r²SCAN+rVV10 predicts that orthorhombic rubidium magnesium fluoride (Cmcm, No. 63) has a Wulff-averaged surface energy of 0.38 J/m², a percentage area of the main crystallographic form in the equilibrium habit of 51 %, a flatness of the equilibrium crystal shape of 1.95, an equilibrium crystal shape (ECS) elongation of 1.01, a Wulff shape sphericity Ψ of 0.82 and a formation energy of a 5-nanometer particle of -3.468 eV/atom. r2SCAN gives CsRb5BaBi4Zr4O18 (P2/m) a Wulff-averaged surface energy of 0.25 J/m², a percentage area of the main crystallographic form in the equilibrium habit of 78 %, a flatness of the equilibrium crystal shape of 6.61, an equilibrium crystal shape (ECS) elongation of 1.01, a Wulff shape sphericity Ψ of 0.53 and a formation energy of a 5-nanometer particle of -2.315 eV/atom. r²SCAN+rVV10 gives tetragonal Ag2CdGeTe4 (I-42m, No. 121) a Wulff-averaged surface energy of 0.40 J/m², a flatness of the equilibrium crystal shape of 1.2, an equilibrium crystal shape (ECS) elongation of 1, a Wulff shape sphericity Ψ of 0.95 and a formation energy of a 5-nanometer particle of -0.066 eV/atom. r²SCAN+rVV10 gives tetragonal LiHg2InTe4 (I-42m, No. 121) (face: (0 0 1)) a Wulff-averaged surface energy of 0.31 J/m², a percentage area of the main crystallographic form in the equilibrium habit of 34 %, a flatness of the equilibrium crystal shape of 1.37, an equilibrium crystal shape (ECS) elongation of 1, a Wulff shape sphericity Ψ of 0.90 and a formation energy of a 5-nanometer particle of -0.364 eV/atom. r2SCAN gives NaO2 (Pnma) a Wulff-averaged surface energy of 0.24 J/m², a percentage area of the main crystallographic form in the equilibrium habit of 76 %, a flatness of the equilibrium crystal shape of 1.32, an equilibrium crystal shape (ECS) elongation of 1.33, a Wulff shape sphericity Ψ of 0.78 and a formation energy of a 5-nanometer particle of -0.820 eV/atom. r²SCAN+rVV10 gives rhombohedral La5Ni2Ga2Si4ClF (R3m, No. 160) a Wulff-averaged surface energy of 0.67 J/m², a percentage area of the main crystallographic form in the equilibrium habit of 59 %, a flatness of the equilibrium crystal shape of 3.23, an equilibrium crystal shape (ECS) elongation of 1, a Wulff shape sphericity Ψ of 0.74 and a formation energy of a 5-nanometer particle of -1.112 eV/atom. r²SCAN+rVV10 gives trigonal KSr2ThCu3Zn (P3m1, No. 156) a Wulff-averaged surface energy of 0.47 J/m², a percentage area of the main crystallographic form in the equilibrium habit of 56 %, a flatness of the equilibrium crystal shape of 2.99, an equilibrium crystal shape (ECS) elongation of 1, a Wulff shape sphericity Ψ of 0.77 and a formation energy of a 5-nanometer particle of 0.053 eV/atom. r2SCAN predicts that hexagonal CsCo24Ge26 (P-62m, No. 189) has a Wulff-averaged surface energy of 0.64 J/m², a percentage area of the main crystallographic form in the equilibrium habit of 72 %, a flatness of the equilibrium crystal shape of 4.85, an equilibrium crystal shape (ECS) elongation of 1, a Wulff shape sphericity Ψ of 0.62 and a formation energy of a 5-nanometer particle of 0.050 eV/atom. r²SCAN+rVV10 gives tetragonal Ca5Te3 (P4/nmm, No. 129) a Wulff-averaged surface energy of 0.43 J/m², a percentage area of the main crystallographic form in the equilibrium habit of 48 %, a flatness of the equilibrium crystal shape of 1.27, an equilibrium crystal shape (ECS) elongation of 1, a Wulff shape sphericity Ψ of 0.83 and a formation energy of a 5-nanometer particle of -1.261 eV/atom. r2SCAN predicts that hexagonal Zr2GeN (P6_3/mmc, No. 194) has a Wulff-averaged surface energy of 1.61 J/m², a percentage area of the main crystallographic form in the equilibrium habit of 32 %, a flatness of the equilibrium crystal shape of 1, an equilibrium crystal shape (ECS) elongation of 1.44, a Wulff shape sphericity Ψ of 0.94 and a formation energy of a 5-nanometer particle of -1.073 eV/atom. r2SCAN predicts that W7Ge (P4/nmm) has a Wulff-averaged surface energy of 2.15 J/m², a percentage area of the main crystallographic form in the equilibrium habit of 54 %, a flatness of the equilibrium crystal shape of 2.44, an equilibrium crystal shape (ECS) elongation of 1, a Wulff shape sphericity Ψ of 0.78 and a formation energy of a 5-nanometer particle of 0.355 eV/atom. r2SCAN predicts that cubic ordered Hf0.5Zr0.5Ru (Fm-3m, No. 225) has a Wulff-averaged surface energy of 2.47 J/m², a percentage area of the main crystallographic form in the equilibrium habit of 52 %, a flatness of the equilibrium crystal shape of 1, an equilibrium crystal shape (ECS) elongation of 1, a Wulff shape sphericity Ψ of 0.97 and a formation energy of a 5-nanometer particle of -0.463 eV/atom. r2SCAN predicts that tetragonal CaLa2O2 (I4/mmm, No. 139) has a Wulff-averaged surface energy of 0.49 J/m², a flatness of the equilibrium crystal shape of 1.31, an equilibrium crystal shape (ECS) elongation of 1, a Wulff shape sphericity Ψ of 0.88 and a formation energy of a 5-nanometer particle of -2.302 eV/atom. r²SCAN+rVV10 gives tetragonal La5AgS8 (I-4, No. 82) a Wulff-averaged surface energy of 0.83 J/m², a percentage area of the main crystallographic form in the equilibrium habit of 30 %, a flatness of the equilibrium crystal shape of 1, an equilibrium crystal shape (ECS) elongation of 1.12, a Wulff shape sphericity Ψ of 0.95 and a formation energy of a 5-nanometer particle of -2.114 eV/atom. r²SCAN+rVV10 predicts that cubic Rb3SbTe3 (P2_13, No. 198) has a Wulff-averaged surface energy of 0.25 J/m², a percentage area of the main crystallographic form in the equilibrium habit of 50 %, a flatness of the equilibrium crystal shape of 1, an equilibrium crystal shape (ECS) elongation of 1, a Wulff shape sphericity Ψ of 0.94 and a formation energy of a 5-nanometer particle of -0.852 eV/atom. r²SCAN+D4 predicts that α-arsenic tritelluride has a Wulff-averaged surface energy of 0.24 J/m², a percentage area of the main crystallographic form in the equilibrium habit of 29 %, a flatness of the equilibrium crystal shape of 1.43, an equilibrium crystal shape (ECS) elongation of 1.43 and a formation energy of a 5-nanometer particle of 0.058 eV/atom.